Computed values

KCuMn2Br8 in P-3 by r2SCAN+U+rVV10 -> bare plasma frequency ωpl 0.38 eV, rms electron group velocity at EF 1.25 ×10⁵ m/s, ρλ 449 ×10⁻¹⁶ Ω m², ωp,min 0.37 eV, max. plasma freq. 0.40 eV, product of bulk resistivity and mean free path (ρ0λ) along the optimal axis 439 ×10⁻¹⁶ Ω m²
SbAs in No. 160 by r2SCAN+rVV10 -> bare plasma frequency ωpl 2.17 eV, rms electron group velocity at EF 7.45 ×10⁵ m/s, ρλ 81.3 ×10⁻¹⁶ Ω m², ωp,min 2.12 eV, max. plasma freq. 2.26 eV, product of bulk resistivity and mean free path (ρ0λ) along the optimal axis 72.9 ×10⁻¹⁶ Ω m²